DFT results

Calculations on CuAlSiSe4 (I-4, No. 82) with PET-MAD-S 1.6 (machine-learned potential) yield an atomic volume of 23.3 Å^3/atom. With DFT-HSE06, we obtain for WC-type niobium nitride (+3.6% [11-20]/[0001] shear strain) a DOS within ~0.2 eV of EF of 0.033 states/eV per atom, a strain energy Es of 10.64 meV/atom and a stress in shear of 8.863 GPa. With DFT (LDA), we obtain for NbPdSi (P-62m, No. 189) (remark: doubtful: it includes the strain energy of another functional's geometry) a ΔEf of -0.68 eV atom⁻¹. With DFT-r2SCAN, we obtain for 6H-SiC (P63mc) (+1% biaxial strain in the (11-20) plane) a low-frequency dielectric constant of 10.0. As measured, unstrained SiC (6H, P63mc) has a static permittivity of 10 (300 K).